[r2SCAN ΔSCF] InGaZnO4 in P2/m, Hf on Ga's site, Ga and Zn ordered in rows, charge +1, atom: O with 1 Ga at 1.90 Å, 2 Zn at 2.04 Å and 1 Hf at 2.18 Å, 2.2 Å from the defect (remark: such values missed their lab check): O 1s XPS chemical shift vs. the equivalent site in the defect-free crystal = 0.79 eV, ΔEB(O 1s) relative to the perfect-crystal O site average = 0.87 eV, O 1s BE shift due to initial-state effects, relative to the same lattice site in the pristine bulk = 0.75 eV, ΔEB(O 1s) due to final-state effects (vs. the same site in the pristine host) = 0.04 eV
[r2SCAN ΔSCF] alpha-quartz SiO₂, P_Si center, charge +1, atom: O with 1 P at 1.53 Å and 1 Si at 1.67 Å, 1.5 Å from the defect (remark: such values missed their lab check): O 1s core-level shift relative to the perfect crystal = 2.43 eV, initial-state contribution to the O 1s core-level shift relative to the perfect crystal = 2.44 eV, screening contribution to the O 1s binding-energy shift with respect to the pristine crystal = -0.01 eV